Computed values

According to rev-vdW-DF2//r2SCAN+rVV10, trisilylamine adsorbed on α-cristobalite SiO2(101) with 4.9 Si-CH3 per nm² (molecularly adsorbed at 0.61 per nm²) (remark: not checked against measurements) has an adsorption energy (negative if bound) of -0.33 eV.

According to optB88-vdW//rev-vdW-DF2, Al(CH3CH(CH2)CH3)2(Me-amd) adsorbed on Al/Cu-terminated θ-CuAl2(101) (Me-amd: N,N'-dimethylacetamidinate) (remark: the same calculation in rev-vdW-DF2 missed its lab check) has an adsorption energy (negative if bound) of -1.74 eV and a formation energy (against Al(s), CH4(g), NH3(g) and H2(g)) of 6.36 eV.

At the optB88-vdW//rev-vdW-DF2 level, HCOOH on CO-precovered Mo(110) (10.7 CO/nm²) (simulation cell of 1.12 nm² in the surface plane) (remark: the same calculation in rev-vdW-DF2 missed its lab check on clean surfaces) shows an adsorption energy (negative if bound) of -0.67 eV and a change in adsorption energy from the clean surface (positive if weaker) of 1.05 eV.

At the rev-vdW-DF2 level, SiCl$_4$ on Ni/Si-terminated NiSi(111) with 1.9 dmap nm⁻² preadsorbed (1.54 nm² cell, dmap: 1-dimethylamino-2-propoxide) (remark: this method missed its lab check on clean surfaces; the layer has a lower arrangement that the search missed) shows an adsorption energy (negative if bound) of -0.45 eV.

According to HSE06-D3//r2SCAN+rVV10, HBr on fluorinated α-Al$_2$O$_3$(0001) with 5.1 nm⁻² terminal F and 5.1 nm⁻² bridging F (molecularly adsorbed at 0.73 per nm²) (remark: not checked against measurements) has an adsorption energy (negative if bound) of -0.39 eV.

According to HSE06-D3//r2SCAN+rVV10, ZnEt2 adsorbed on hydroxylated tetragonal SrTiO3(001), SrO-ended, with 3.3 OH that bridge two Sr and 3.3 lattice OH per nm² (molecularly adsorbed at 0.83 per nm²) (remark: not checked against measurements; the real surface's reconstruction is left out; the surface is metastable, as it has a lower form; a bond of the surface opens) has an adsorption energy (negative if bound) of -1.86 eV.

At the r2SCAN+rVV10 level, HCOOH/fluorinated rutile-SnO$_2$(110) (F_t 4.7 nm⁻², F_br 4.7 nm⁻²) (molecularly adsorbed at 0.78 per nm²) (remark: not checked against measurements; depends on the slab's thickness) shows an adsorption energy (negative if bound) of -0.74 eV.

According to rev-vdW-DF2, adsorbed SiCl$_4$ on the Si-terminated (110) surface of Mo$_3$Si at a preadsorbed Si coverage of 8.9 atoms nm⁻² (simulation cell of 1.35 nm² in the surface plane) (remark: this method missed its lab check on clean surfaces) has an adsorption energy (negative if bound) of -0.49 eV and a change in adsorption energy from the clean surface (positive if weaker) of -0.05 eV.

According to ωB97M-V//r2SCAN+rVV10, EtOH adsorbed on hydroxylated MgO(111), with 13.1 bridging OH per nm² (molecularly adsorbed at 1.09 per nm²) (remark: not checked against measurements) has an adsorption energy (negative if bound) of -0.61 eV.

According to rev-vdW-DF2, Pt(111) with adsorbed Pt(PF$_3$)$_4$ (remark: this method missed its lab check) has an adsorption energy (negative if bound) of -0.57 eV and a formation energy (against Pt(s), HF(g), PH3(g) and H2(g)) of -7.83 eV.

At the optB88-vdW//rev-vdW-DF2 level, Co(CO)$_4$ on the Si-terminated (111) surface of CoSi$_2$ precovered with 5.4 Co/nm² (simulation cell of 1.12 nm² in the surface plane) (remark: the same calculation in rev-vdW-DF2 missed its lab check on clean surfaces; an adsorbed state may be short-lived; it may split as it lands) shows an adsorption energy (negative if bound) of -3.28 eV and a change in adsorption energy from the clean surface (positive if weaker) of -1.47 eV.

At the RPBE//rev-vdW-DF2 level, F-precovered Ir(111) (11.6 F per nm²) with adsorbed CH$_3$CH$_2$I (simulation cell of 1.03 nm² in the surface plane) (remark: the same calculation in rev-vdW-DF2 missed its lab check on clean surfaces) shows an adsorption energy (negative if bound) of -1.13 eV and a change in adsorption energy from the clean surface (positive if weaker) of -0.98 eV.